Simulation summary

We ran rev-vdW-DF2 on HCOOH* → COOH* + H* on Mo(321) (remark: not checked against measurements) and found that its reaction energy (each species adsorbed separately) is -0.60 eV.
We ran r²SCAN+rVV10//rev-vdW-DF2 on CHC(O)CHCO* + O* → CC(O)CHCO* + OH* on Ru(10-11) (remark: not checked against measurements) and found that its reaction energy (each species adsorbed separately) is 0.09 eV.